DFT results

We ran r²SCAN+rVV10 on monoclinic Sc2ICl2 in C2/m and found that its energy of formation is -1.75 eV/atom. We ran HSE06 on orthorhombic Lu2BiO2F5 in Imm2 and found that its calculated band gap is 5.62 eV. We ran PBE on monoclinic Mg6SiSb2Te in P21 and found that its density is 3.18 g/cm³, its energy above competing phases is 40 meV/atom and its cohesive energy is 2.51 eV/atom. When anticotunnite Cs2Se is calculated with HSE06, the calculated least direct gap is 2.76 eV. When hexagonal ThFeAl in P-62m is calculated with r²SCAN, the volume is 20.0 Å³/atom. When tetragonal Hf2RhIn8 in P4/mmm is calculated with r²SCAN, the shear modulus is 28.9 GPa and the Young's modulus is 78 GPa. We ran r²SCAN on HoRhSn in P-62m and found that its energy of formation is -0.97 eV/atom. When monoclinic Mg(SO3F)2·2H2O in P21/c is calculated with DD-r²SCANH, the calculated band gap is 11.17 eV.